First-principles data

ZnBeSeTe (R3m)
functional: PET-MAD-S 1.6 (machine-learned potential)
formation energy: -0.70 eV/atom

Ti5Co4Nb (P4/mmm)
functional: DFT-r2SCAN
formation energy: -0.33 eV/atom

Hf4BaO9 (Pmmn)
functional: DFT-PBEsol
remark: doubtful: two programs disagree under PBEsol
formation energy: -3.52 eV/atom

Mg4Sb2S (I4/mmm)
functional: r2SCAN+SOC
formation energy: -0.64 eV/atom

Cs3TaSe4 (I-42m)
functional: DFT-PBEsol
formation energy: -1.03 eV/atom

Au5Mg (P-62m)
functional: DFT-HSE06
remark: doubtful: it includes the strain energy of another functional's geometry
formation energy: -0.26 eV/atom

Pb2SnHgTe4 (Cmmm)
functional: PET-MAD-S 1.6 (machine-learned potential)
formation energy: -0.34 eV/atom

Cu8CoTi7 (Pmm2)
functional: WC
remark: doubtful: it includes the strain energy of another functional's geometry
formation energy: -0.11 eV/atom

Rb3ReO4 (Imm2)
functional: DFT-PBEsol
formation energy: -1.62 eV/atom

Cd7S5SeTe (R3m)
functional: PET-OMat-S (machine-learned potential)
formation energy: -0.60 eV/atom

Zn2Pb2S3Te (Amm2)
functional: AM05
formation energy: -0.41 eV/atom

InAg4Y (Cmmm)
functional: DFT (LDA)
remark: doubtful: it includes the strain energy of another functional's geometry
formation energy: -0.17 eV/atom